| crystal | space group | case | functional | remark | result |
|---|---|---|---|---|---|
| L12 Co3Ti | No. 221 | Ti-site Ta (Ta_Ti), 1 in 8 | DFT (r2SCAN) | doubtful | a-axis length 3.592 Å; ⟨d⟩ from the doped site to its 12 NNs 2.564 Å; lattice volume change on a per-atom basis 0.294 % |
| monoclinic Sn3Zn3Cu6S8Se4 | No. 8 | Se-site P (P_Se) (site 4 of 4), 12.5% P | DFT (r2SCAN) | - | a-axis length 7.785 Å; lattice parameter b 7.705 Å; c 17.04 Å; ⟨d⟩ from the doped site to its 4 NNs 2.315 Å; lattice volume change on a per-atom basis -0.530 % |
| tetragonal RhNb4Ti4 | No. 139 | Nb-site vanadium, 1 in 12 | DFT (r2SCAN) | - | a-axis length 9.698 Å; c 3.190 Å; ⟨d⟩ from the doped site to its 8 NNs 2.746 Å; lattice volume change on a per-atom basis -0.984 % |
| orthorhombic barium metaniobate | No. 55 | O-site Ge (Ge_O) (site 3 of 3), 4.17% Ge | DFT (r2SCAN) | - | a-axis length 6.055 Å; lattice parameter b 10.62 Å; c 3.990 Å; average distance from the dopant atom to the nearest neighboring atom 1.961 Å; lattice volume change on a per-atom basis 2.573 % |
| rhombohedral PtLi8O6 | No. 148 | Li-site Mn (Mn_Li) (12-fold site), 6.25% Mn | hybrid DFT (HSE06) | - | a-axis length 5.321 Å; c 15.21 Å; ⟨d⟩ from the doped site to its 12 NNs 2.433 Å; lattice volume change on a per-atom basis 5.341 % |
| In2Ga3P5 | Imm2 | - | hybrid DFT (HSE06) | - | a-axis length 3.979 Å; lattice parameter b 19.99 Å; c 5.629 Å; density ρ 4.402 g/cm3; average nearest-neighbor distance 2.399 Å; average bond length from In to its 4 closest atoms 2.528 Å |
| ramsdellite titanium dioxide | - | Ti-site W (W_Ti), 1 in 8 | DFT (r2SCAN) | - | a-axis length 9.496 Å; lattice parameter b 2.969 Å; c 4.895 Å; ⟨d⟩ from the doped site to its 6 NNs 1.980 Å; lattice volume change on a per-atom basis 1.486 % |
| trigonal Ti2ScBa3O9 | No. 164 | - | DFT (r2SCAN) | - | a-axis length 5.737 Å; c 7.039 Å; density ρ 5.765 g/cm3; average nearest-neighbor distance 2.146 Å; average bond length from Ba to its 12 closest atoms 2.871 Å |